formula & symmetry & case & theory & result \\
\hline
wurtzite cadmium telluride & - & silicon atom occupying a tellurium lattice site & r²SCAN+rVV10, against HSE06's band edges & donor ionization energy ΔE$_{D}$ from the conduction band edge 1.30 eV; defect acceptor level above the valence band edge 0.60 eV; deepest defect transition level, from the nearer of the VBM and CBM 0.60 eV \\
ordered LiGaTe$_{0.5}$Se$_{1.5}$ & C2 & (210)-oriented surface & r2SCAN & surface energy σ 0.45 J/m² \\
NbTe$_{3}$ & Cmcm & - & HSE06 & calculated E$_{g}$ 0.00 eV \\
Mg2Ir5ZnB2 & P4/mbm & - & r2SCAN & volume per atom 12.9 Å3/atom \\
Zr$_{7}$CrO$_{16}$ & P1 & - & r2SCAN & volume per atom 11.6 Å3/atom \\
NiIrGa & C2/m & double counting: fixed, kelvin: 600 & r²SCAN+DMFT at 600 K with a fixed double counting, paramagnetic & gap in the paramagnetic DMFT spectral function 0.0 eV; m*/m$_{DFT}$ from DMFT 1.36 \\
Hf$_{5}$O$_{2}$N$_{5}$ & C2/m & (001)-oriented surface & r2SCAN & surface energy σ 1.62 J/m² \\
CuCeLiTe$_{4}$ & P4/nmm & - & r²SCAN+rVV10 & crystallographic density D$_{x}$ 6.36 g/cm3; signed distance to the hull of all other phases (positive above) 58 meV atom⁻¹; cohesion energy 3.75 eV/atom; density of states at the Fermi energy 0.38 per eV per atom \\
ordered Mg$_{0.8}$Cd$_{0.2}$Se & Cmc2$_{1}$ & - & r²SCAN+rVV10 & volume per atom 26.5 Å3/atom \\
NbOsSi & Pnma & (013) surface & r2SCAN & surface energy σ 2.62 J/m² \\
AlGa$_{2}$N$_{3}$ & Imm2 & - & r2SCAN & flatness of the Wulff polyhedron 1.065 \\
Lu$_{2}$BaO$_{4}$ & Cmcm & - & G0W0 with spin-orbit coupling & calculated E$_{g}$ 4.85 eV \\